Computed values

HSE06 gives Mn on Ga's site next to P on N's site in wurtzite GaN (space group P63mc) (charge +1, spin 3/2, about Cs symmetry, nucleus: Mn with 3 N at 1.88 to 1.89 Å and 1 P at 2.21 Å, part of the defect and with the most spin) (remark: transition-metal guests' couplings missed their lab check; the orbital term is left out, and may be large) a ⁵⁵Mn A-tensor principal component (smallest in magnitude) of -55.6 MHz, an intermediate-magnitude principal value of the ⁵⁵Mn hyperfine tensor of -61.5 MHz, a ⁵⁵Mn principal hyperfine coupling constant (largest in magnitude) of -85.1 MHz and a core-polarisation part of the ⁵⁵Mn Fermi contact term of -259 MHz.